1. α-quartz SiO2(10-10) with 7.6 vicinal silanols per nm², B atom (bonded to 3 Cl, and to O of the surface) of intact adsorbed BCl3, coverage 0.76 per nm²: r2SCAN+rVV10 d<sub>min</sub>(B–Cl) 1.82 Å, longest B–Cl bond length 1.85 Å, r(B_ads–O_surf) 1.54 Å, height above the topmost non-hydrogen atom of the adsorbate-free surface 1.4 Å